Computed values

With r²SCAN, we obtain for orthorhombic Ba₆ZrTe₃Se₅ (Fmm2, orthorhombic) (remark: without LO-TO splitting) a top zone-centre optical mode of 170 cm⁻¹.
Calculations on CdZnO2 (I41/amd) with GGA-PBEsol (remark: without LO-TO splitting) yield a top zone-centre optical mode of 464 cm⁻¹.
With PET-MAD-S 1.6+D3(BJ) (machine-learned potential), we obtain for Zr3TiF8 (R3m) an isotropic shear modulus μ (Hill approximation) of 25.24 GPa, an aggregate Young's modulus Y (VRH) of 59.77 GPa, a C11 of 168.9 GPa, a C12 of -7.79 GPa, a C13 of -0.91 GPa and a C33 of 34.51 GPa.
With DFT-LDA, we obtain for orthorhombic MoWGe₄ (Cmmm, orthorhombic) (at 9 GPa) a density of electronic states g(E) within roughly 0.2 eV on either side of the Fermi level of 0.241 states/eV per atom.